Within PBEsol, tetragonal ScZr4TiSi4 [P4/m] is found to have an enthalpy of formation of -0.91 eV/atom. Within MACE-MPA-0+D3(BJ) (machine-learned potential), monoclinic ordered BiSeI0.5Br0.5 [Pm] is found to have an enthalpy of formation of -0.69 eV/atom. rhombohedral CdSc2O [R3m] was studied in HSE06 (remark: doubtful: it includes the strain energy of another functional's geometry), where its enthalpy of formation equals -1.56 eV/atom. monoclinic K2ThPbSeS3 [Pm] was studied in SevenNet-0 (machine-learned potential), where its enthalpy of formation equals -1.40 eV/atom. Within HSE06, Sc6AlN7 [I4/mmm] is found to have an enthalpy of formation of -1.93 eV/atom. Ta2MoAsP2 [Amm2] was studied in mBEEF (remark: doubtful: it includes the strain energy of another functional's geometry), where its enthalpy of formation equals -0.65 eV/atom. Within r2SCAN, orthorhombic scandium sesquiselenide [Fddd] is found to have an enthalpy of formation of -1.98 eV/atom. tetragonal BaAu2P4 [I4/mmm] was studied in PBEsol, where its enthalpy of formation equals -0.42 eV/atom. tetragonal MgYZn2In [I-4m2] was studied in AM05, where its enthalpy of formation equals -0.27 eV/atom. cubic TiTaMoIr [F-43m] was studied in TPSS, where its enthalpy of formation equals -0.58 eV/atom. Within r2SCAN, tetragonal KTaAs2 [I-42d] is found to have an enthalpy of formation of -0.33 eV/atom. monoclinic TaW2Ti [C2/m] was studied in HSE06, where its enthalpy of formation equals 0.01 eV/atom. Zr3Pd4P4 [I-42m] was studied in MS1, where its enthalpy of formation equals -0.85 eV/atom. Within HSE06, orthorhombic TaAgAl [Imma] is found to have an enthalpy of formation of 0.00 eV/atom. orthorhombic BaMg2Au [Cmcm] was studied in MACE-MPA-0 (machine-learned potential), where its enthalpy of formation equals -0.45 eV/atom. trigonal Sn2SiS2Se4 [P3m1] was studied in PET-OMAD-S+D3(BJ) (machine-learned potential), where its enthalpy of formation equals -0.41 eV/atom. trigonal SrInAs [P3m1] was studied in r2SCAN, where its enthalpy of formation equals -0.87 eV/atom. GeSn3Te3Se [Amm2] was studied in MS-PBEl, where its enthalpy of formation equals -0.21 eV/atom. hexagonal Cu2Si [P-62m] was studied in N12, where its enthalpy of formation equals -0.15 eV/atom. LaAgOSe [P4/nmm] was studied in vdW-DF-C09, where its enthalpy of formation equals -2.15 eV/atom. tetragonal Ag4Au4Ge [I4/mmm] was studied in HSE06, where its enthalpy of formation equals 0.01 eV/atom. Within r2SCAN, trigonal ordered Mg0.25Zn0.75S [P3m1] is found to have an enthalpy of formation of -1.15 eV/atom. Within r2SCAN, rhombohedral ordered Sc0.5Al0.5YN2 [R-3m] is found to have an enthalpy of formation of -1.77 eV/atom. Within LDA, SbRh3 [Pm-3m] is found to have an enthalpy of formation of -0.26 eV/atom. Within PBEsol, orthorhombic ordered YIn0.5Ga0.5N2 [Amm2] is found to have an enthalpy of formation of -0.79 eV/atom. Sc2HfTe4 [Cmmm] was studied in AM05 (remark: doubtful: it includes the strain energy of another functional's geometry), where its enthalpy of formation equals -1.04 eV/atom. tetragonal PtRhAl2 [I-4m2] was studied in MS-PBEl, where its enthalpy of formation equals -0.94 eV/atom. rhombohedral NiPtBr6 [R-3] was studied in BLYP (remark: not the ground state), where its enthalpy of formation equals -0.33 eV/atom. Within r2SCAN+SOC, WTi3C4 [Amm2] is found to have an enthalpy of formation of -0.24 eV/atom. Within HSE06, orthorhombic BaNi2P4 is found to have an enthalpy of formation of -0.73 eV/atom. Within PET-OMAD-S (machine-learned potential), hexagonal TiPtGe [P6_3/mmc] is found to have an enthalpy of formation of -0.79 eV/atom. Within mBEEF, cubic boron monosulfide [Fm-3m] (remark: doubtful: it includes the strain energy of another functional's geometry) is found to have an enthalpy of formation of 0.97 eV/atom.